| crystal | space group | theory | shortest Cu–Te bond length [Å] | shortest Y–Te bond length [Å] | shortest Sr–Te bond length [Å] |
|---|---|---|---|---|---|
| monoclinic SrYCuTe₃ | P2₁/m, monoclinic | r²SCAN+rVV10 | 2.65 | 3.00 | 3.33 |